Simulation summary

Q: What does r²SCAN + spin-orbit coupling give for C17H12Cl2FeO [P-1]?
A: The spin-orbit-induced spin splitting in the valence band is 0.00 meV, the spin-splitting parameter α of the valence band is 0.00 eV Å, the spin splitting Δ_CB is 0.00 meV and the conduction-band spin-splitting coefficient α is 0.00 eV Å.

Task: estimate the r²SCAN + spin-orbit coupling result for CaP6N12H4 [Cmce].
Answer: spin-orbit-induced spin splitting in the valence band 0.00 meV, spin-splitting parameter α of the valence band 0.00 eV Å, spin splitting Δ_CB 0.00 meV and conduction-band spin-splitting coefficient α 0.00 eV Å

Q: What does r²SCAN + spin-orbit coupling give for ordered Cs0.5K0.5ClO4 [R-3m]?
A: The spin-orbit-induced spin splitting in the valence band is 0.00 meV, the spin-splitting parameter α of the valence band is 0.00 eV Å, the spin splitting Δ_CB is 0.00 meV and the conduction-band spin-splitting coefficient α is 0.00 eV Å.

Task: estimate the r²SCAN + spin-orbit coupling result for Na2PH [Cmcm].
Answer: spin-orbit-induced spin splitting in the valence band 0.00 meV, spin-splitting parameter α of the valence band 0.00 eV Å, spin splitting Δ_CB 0.00 meV and conduction-band spin-splitting coefficient α 0.00 eV Å

Q: What does r²SCAN + spin-orbit coupling give for RbCaGeBr5 [C2/c]?
A: The spin-orbit-induced spin splitting in the valence band is 0.00 meV, the spin-splitting parameter α of the valence band is 0.00 eV Å, the spin splitting Δ_CB is 0.00 meV and the conduction-band spin-splitting coefficient α is 0.00 eV Å.

Q: What does r²SCAN + spin-orbit coupling give for C10H8O6Zn [C2/c]?
A: The spin-orbit-induced spin splitting in the valence band is 0.00 meV, the spin-splitting parameter α of the valence band is 0.00 eV Å, the spin splitting Δ_CB is 0.00 meV and the conduction-band spin-splitting coefficient α is 0.00 eV Å.

Q: What does r²SCAN + spin-orbit coupling give for PbCd3(CO3)4 [R32]?
A: The spin-orbit-induced spin splitting in the valence band is 0.00 meV, the spin splitting Δ_CB is 88 meV and the conduction-band spin-splitting coefficient α is 0.28 eV Å.

Task: estimate the r²SCAN + spin-orbit coupling result for Ra3HfSn2O9 [P-3m1].
Answer: spin-orbit-induced spin splitting in the valence band 0.00 meV, spin-splitting parameter α of the valence band 0.00 eV Å, spin splitting Δ_CB 0.00 meV and conduction-band spin-splitting coefficient α 0.00 eV Å

Task: estimate the r²SCAN + spin-orbit coupling result for C11H9AuCl3N [P-1].
Answer: spin-orbit-induced spin splitting in the valence band 0.00 meV, spin-splitting parameter α of the valence band 0.00 eV Å, spin splitting Δ_CB 0.00 meV and conduction-band spin-splitting coefficient α 0.00 eV Å

Task: estimate the r²SCAN + spin-orbit coupling result for Ca2Si [Fm-3m].
Answer: spin-orbit-induced spin splitting in the valence band 0.00 meV, spin-splitting parameter α of the valence band 0.00 eV Å, spin splitting Δ_CB 0.00 meV and conduction-band spin-splitting coefficient α 0.00 eV Å

Task: estimate the r²SCAN + spin-orbit coupling result for K2LiSrBr5 [Cmc21].
Answer: spin-orbit-induced spin splitting in the valence band 3 meV, spin-splitting parameter α of the valence band 0.06 eV Å and spin splitting Δ_CB 0.00 meV

Q: What does r²SCAN + spin-orbit coupling give for AgGe2O2(AsO4) [C2/c]?
A: The spin-orbit-induced spin splitting in the valence band is 0.00 meV, the spin-splitting parameter α of the valence band is 0.00 eV Å, the spin splitting Δ_CB is 0.00 meV and the conduction-band spin-splitting coefficient α is 0.00 eV Å.

Task: estimate the r²SCAN + spin-orbit coupling result for ordered K0.5Na0.5GaH4 [R-3m].
Answer: spin-orbit-induced spin splitting in the valence band 0.00 meV, spin-splitting parameter α of the valence band 0.00 eV Å, spin splitting Δ_CB 0.00 meV and conduction-band spin-splitting coefficient α 0.00 eV Å

Q: What does r²SCAN + spin-orbit coupling give for Tl2NiPd3Se6 [P-3m1]?
A: The spin-orbit-induced spin splitting in the valence band is 0.00 meV, the spin-splitting parameter α of the valence band is 0.00 eV Å, the spin splitting Δ_CB is 0.00 meV and the conduction-band spin-splitting coefficient α is 0.00 eV Å.

Q: What does r²SCAN + spin-orbit coupling give for CoPtTaO6 [P42nm]?
A: The spin-orbit-induced spin splitting in the valence band is 63 meV and the spin splitting Δ_CB is 0.00 meV.

Q: What does r²SCAN + spin-orbit coupling give for C15H18O4S [P-1]?
A: The spin-orbit-induced spin splitting in the valence band is 0.00 meV, the spin-splitting parameter α of the valence band is 0.00 eV Å, the spin splitting Δ_CB is 0.00 meV and the conduction-band spin-splitting coefficient α is 0.00 eV Å.

Task: estimate the r²SCAN + spin-orbit coupling result for FrCl4F [C2/m].
Answer: spin-orbit-induced spin splitting in the valence band 0.00 meV, spin-splitting parameter α of the valence band 0.00 eV Å, spin splitting Δ_CB 0.00 meV and conduction-band spin-splitting coefficient α 0.00 eV Å

Task: estimate the r²SCAN + spin-orbit coupling result for Cs3AcTa2O8 [P-3m1].
Answer: spin-orbit-induced spin splitting in the valence band 0.00 meV, spin-splitting parameter α of the valence band 0.00 eV Å, spin splitting Δ_CB 0.00 meV and conduction-band spin-splitting coefficient α 0.00 eV Å

Q: What does r²SCAN + spin-orbit coupling give for Cs2CeMg3Cl12 [R-3m]?
A: The spin-orbit-induced spin splitting in the valence band is 0.00 meV, the spin-splitting parameter α of the valence band is 0.00 eV Å, the spin splitting Δ_CB is 0.00 meV and the conduction-band spin-splitting coefficient α is 0.00 eV Å.

Task: estimate the r²SCAN + spin-orbit coupling result for CaSn2S4 [Pnma].
Answer: spin-orbit-induced spin splitting in the valence band 0.00 meV, spin-splitting parameter α of the valence band 0.00 eV Å, spin splitting Δ_CB 0.00 meV and conduction-band spin-splitting coefficient α 0.00 eV Å

Q: What does r²SCAN + spin-orbit coupling give for K2Mg2InCl7 [I4/mmm]?
A: The spin-orbit-induced spin splitting in the valence band is 0.00 meV, the spin-splitting parameter α of the valence band is 0.00 eV Å, the spin splitting Δ_CB is 0.00 meV and the conduction-band spin-splitting coefficient α is 0.00 eV Å.

Q: What does r²SCAN + spin-orbit coupling give for C2H12Br4HgN2O [P21/m]?
A: The spin-orbit-induced spin splitting in the valence band is 0.00 meV, the spin-splitting parameter α of the valence band is 0.00 eV Å, the spin splitting Δ_CB is 0.00 meV and the conduction-band spin-splitting coefficient α is 0.00 eV Å.

Q: What does r²SCAN + spin-orbit coupling give for (HCl)2(Br2) [P-1]?
A: The spin-orbit-induced spin splitting in the valence band is 0.00 meV, the spin-splitting parameter α of the valence band is 0.00 eV Å, the spin splitting Δ_CB is 0.00 meV and the conduction-band spin-splitting coefficient α is 0.00 eV Å.

Task: estimate the r²SCAN + spin-orbit coupling result for Cs2RbAlSb2 [Ibam].
Answer: spin-orbit-induced spin splitting in the valence band 0.00 meV, spin-splitting parameter α of the valence band 0.00 eV Å, spin splitting Δ_CB 0.00 meV and conduction-band spin-splitting coefficient α 0.00 eV Å

Q: What does r²SCAN + spin-orbit coupling give for C11H10N2O2 [Cc]?
A: The spin-orbit-induced spin splitting in the valence band is 0.00 meV and the spin splitting Δ_CB is 0.00 meV.

Q: What does r²SCAN + spin-orbit coupling give for ordered Na0.5Li0.5AgCl2 [Pmn21]?
A: The spin-orbit-induced spin splitting in the valence band is 0.00 meV and the spin splitting Δ_CB is 0.00 meV.

Q: What does r²SCAN + spin-orbit coupling give for C11H17ClO2 [P-1]?
A: The spin-orbit-induced spin splitting in the valence band is 0.00 meV, the spin-splitting parameter α of the valence band is 0.00 eV Å, the spin splitting Δ_CB is 0.00 meV and the conduction-band spin-splitting coefficient α is 0.00 eV Å.

Q: What does r²SCAN + spin-orbit coupling give for K4Na2TeO6 [P21/c]?
A: The spin-orbit-induced spin splitting in the valence band is 0.00 meV, the spin-splitting parameter α of the valence band is 0.00 eV Å, the spin splitting Δ_CB is 0.00 meV and the conduction-band spin-splitting coefficient α is 0.00 eV Å.

Task: estimate the r²SCAN + spin-orbit coupling result for BiHgF5 [C2/c].
Answer: spin-orbit-induced spin splitting in the valence band 0.00 meV, spin-splitting parameter α of the valence band 0.00 eV Å, spin splitting Δ_CB 0.00 meV and conduction-band spin-splitting coefficient α 0.00 eV Å

Task: estimate the r²SCAN + spin-orbit coupling result for Fr2KTlBr6 [Fm-3m].
Answer: spin-orbit-induced spin splitting in the valence band 0.00 meV, spin-splitting parameter α of the valence band 0.00 eV Å, spin splitting Δ_CB 0.00 meV and conduction-band spin-splitting coefficient α 0.00 eV Å

Q: What does r²SCAN + spin-orbit coupling give for Na3O(OH) [Ima2]?
A: The spin-orbit-induced spin splitting in the valence band is 2 meV and the spin splitting Δ_CB is 0.00 meV.

Task: estimate the r²SCAN + spin-orbit coupling result for HgThF6 [Fm-3m].
Answer: spin-orbit-induced spin splitting in the valence band 0.00 meV, spin-splitting parameter α of the valence band 0.00 eV Å, spin splitting Δ_CB 0.00 meV and conduction-band spin-splitting coefficient α 0.00 eV Å